Simulation summary

Calculations on Cd4S2SeTe (I-4m2) with r2SCAN meta-GGA yield a volume of 23.1 Å³/atom.